Computed values

- AlSiO3 (#162), ε_[1-100] = +1%, uniaxial: SCAN directionally averaged hole effective mass (harmonic mean) 0.847 m₀
- SrZrSe3 (Pnma): DFT-PBEsol (remark: doubtful: the gap is so narrow that the bands may be inverted) directionally averaged hole effective mass (harmonic mean) 0.502 m₀
- C6Cl4BrNO (#4): rVV10 (remark: doubtful) directionally averaged hole effective mass (harmonic mean) 7.647 m₀
- rosiaite-type lead metaantimonate, pressure: 7.5 GPa: GLLB-SC directionally averaged hole effective mass (harmonic mean) 0.768 m₀
- C6H11NS5 (#1): rVV10 (remark: doubtful) directionally averaged hole effective mass (harmonic mean) 3.293 m₀
- MgBe2Zn2S5 (R3m), -1% biaxial strain in the (10-10) plane: GAM directionally averaged hole effective mass (harmonic mean) 0.670 m₀, strain energy E_s 1.798 meV atom⁻¹, avg. in-plane stress (+ = tension) -1.426 GPa
- lead titanium oxide (Pb2TiO4) (#139): DFT-PBEsol directionally averaged hole effective mass (harmonic mean) 0.393 m₀
- GeH3BCl5NSi (#11), pressure: 1 GPa: r²SCAN+rVV10 directionally averaged hole effective mass (harmonic mean) 2.250 m₀
- C18H16S2 (P21/c), at 3 GPa: optB88-vdW (remark: doubtful) directionally averaged hole effective mass (harmonic mean) 2.892 m₀
- Se2S (#1): r²SCAN+D3(BJ) (remark: doubtful) directionally averaged hole effective mass (harmonic mean) 1.388 m₀
- silver sodium indium sulfide (AgNaIn2S4) (#121): SCAN (remark: doubtful) directionally averaged hole effective mass (harmonic mean) 0.638 m₀
- calcium yttrium zirconium oxide (CaY2ZrO6) (#146): LAK (remark: doubtful) directionally averaged hole effective mass (harmonic mean) 2.846 m₀
- ordered Mg0.375Cd0.25Zn0.375O (#8), pressure: 12 GPa: WC directionally averaged hole effective mass (harmonic mean) 0.858 m₀
- C2H4N2Se2 (P21/c), at 1 GPa: rVV10 (remark: doubtful) directionally averaged hole effective mass (harmonic mean) 1.708 m₀
- strontium metasilicate (#221): DFT (r2SCAN) (remark: doubtful) directionally averaged hole effective mass (harmonic mean) 0.893 m₀
- IrSnTe (P21/c): DFT-PBEsol directionally averaged hole effective mass (harmonic mean) 0.270 m₀, median optical transition energy E_med 2.781 eV